{"formula": "SrCoSeO6", "sg": "No. 149", "case": "point defect Va_O⁰, vs. pure elements, 27 atoms/cell", "xc": "GGA-PBEsol", "defect formation enthalpy ΔHf [eV]": 1.89}
{"formula": "RuCu3Al8", "sg": "Pm-3m", "case": "neutral Ru-on-Al antisite, 24-atom cell, from the pure elements", "xc": "r²SCAN", "defect formation enthalpy ΔHf [eV]": 1.02}
{"formula": "PdGa4Al", "sg": "No. 140", "case": "point defect Ga_Pd⁰, vs. pure elements, 24 atoms/cell", "xc": "HSE", "remark": "doubtful: it includes the strain energy of another functional's geometry", "defect formation enthalpy ΔHf [eV]": 3.06}
{"formula": "LiLa2MoO6", "sg": "P21/c", "case": "neutral La vacancy, 40-atom cell, from the pure elements", "xc": "GGA-PBEsol", "defect formation enthalpy ΔHf [eV]": 4.66}
{"formula": "Ta2Pd9Ni", "sg": "No. 123", "case": "point defect Ni_Ta⁰, vs. pure elements, 48 atoms/cell", "xc": "GGA-PBEsol", "remark": "doubtful", "defect formation enthalpy ΔHf [eV]": 1.80}
{"formula": "Pd6AgBi", "sg": "P4/mmm", "case": "neutral Ag-on-Bi antisite, 32-atom cell, from the pure elements", "xc": "PET-OMat-S (machine-learned potential)", "defect formation enthalpy ΔHf [eV]": 1.25}
{"formula": "Ca2RhIn3", "sg": "No. 194", "case": "point defect Va_Rh⁰, vs. pure elements, 36 atoms/cell", "xc": "r²SCAN+SOC", "remark": "doubtful: it includes the strain energy of another functional's geometry", "defect formation enthalpy ΔHf [eV]": 2.00}
{"formula": "Ti4MnSe8", "sg": "No. 119", "case": "point defect Va_Se⁰ (3-fold site), vs. pure elements, 26 atoms/cell", "xc": "r²SCAN", "remark": "doubtful", "defect formation enthalpy ΔHf [eV]": 2.31}
{"formula": "WMoRuIr", "sg": "No. 47", "case": "point defect Ru_Mo⁰, vs. pure elements, 32 atoms/cell", "xc": "r²SCAN+SOC", "remark": "doubtful: it includes the strain energy of another functional's geometry", "defect formation enthalpy ΔHf [eV]": 0.00}
{"formula": "ZrNbNO3", "sg": "No. 4", "case": "point defect Va_O⁰ (next to 1 Nb and 2 Zr), vs. pure elements, 24 atoms/cell", "xc": "GGA-PBEsol", "defect formation enthalpy ΔHf [eV]": 5.37}
{"formula": "Ba2La2NiTe2O12", "sg": "No. 148", "case": "point defect Va_Ba⁰, vs. pure elements, 38 atoms/cell", "xc": "r²SCAN+rVV10", "remark": "doubtful: it includes the strain energy of another functional's geometry", "defect formation enthalpy ΔHf [eV]": 10.47}
{"formula": "Nb6NiAu", "sg": "No. 200", "case": "point defect Ni_Nb⁰, vs. pure elements, 32 atoms/cell", "xc": "SevenNet-0 (machine-learned potential)", "defect formation enthalpy ΔHf [eV]": 0.18}
{"formula": "NdFe4Al8", "sg": "No. 139", "case": "point defect Fe_Al⁰ (14-fold site), vs. pure elements, 26 atoms/cell", "xc": "HSE", "remark": "doubtful: it includes the strain energy of another functional's geometry", "defect formation enthalpy ΔHf [eV]": 0.21}
{"formula": "Y3Fe8Ni", "sg": "No. 166", "case": "point defect Va_Y⁰ (20-fold site), vs. pure elements, 36 atoms/cell", "xc": "GGA-PBEsol", "defect formation enthalpy ΔHf [eV]": 4.46}
{"formula": "Hf5Fe2Au", "sg": "No. 140", "case": "point defect Va_Au⁰, vs. pure elements, 32 atoms/cell", "xc": "LAK", "remark": "doubtful: it includes the strain energy of another functional's geometry", "defect formation enthalpy ΔHf [eV]": 2.32}
{"formula": "Mg3La4Ag", "sg": "P4/mmm", "case": "neutral La-on-Mg antisite (14-fold site), 32-atom cell, from the pure elements", "xc": "GGA-PBEsol", "remark": "doubtful", "defect formation enthalpy ΔHf [eV]": 0.55}